HfZrO4 in Pc, C on O's site next to Sr on Hf's site, polar orthorhombic phase, Hf and Zr in alternate (001) planes, charge -2, on the O site with 2 Hf at 2.12 to 2.24 Å and 2 Zr at 2.15 to 2.26 Å by r2SCAN (remark: such values missed their lab check) => initial-state O 1s ΔBE referenced to the defect-free host (1 atom, distance to defect center 2.4 Å, algebraic minimum over 2 nonequivalent sites at that distance) -0.68 eV, initial-state O 1s core-level binding energy shift relative to the pristine crystal for an atom 2.4 Å from the defect center (higher value of 2 inequivalent site types at that distance) -0.45 eV, initial-state O 1s core-level binding energy shift relative to the pristine crystal for an atom 2.7 Å from the defect center -0.64 eV, initial-state O 1s ΔBE referenced to the defect-free host (1 atom, distance to defect center 2.8 Å, algebraic minimum over 2 nonequivalent sites at that distance) -0.11 eV, initial-state O 1s core-level binding energy shift relative to the pristine crystal for an atom 2.8 Å from the defect center (higher value of 2 inequivalent site types at that distance) 1.26 eV, initial-state O 1s core-level binding energy shift relative to the pristine crystal for an atom 3.0 Å from the defect center -0.72 eV